Calculated properties

GGA-PBEsol predicts that PdBaH6 (space group No. 166) has a hole mass (harmonic mean over directions) of 0.518 m_e, a shear modulus (Hill average) of 19.11 GPa, a Young's modulus (Hill average) of 48.12 GPa, an elastic constant C11 of 64.83 GPa and an elastic constant C12 of 16.84 GPa.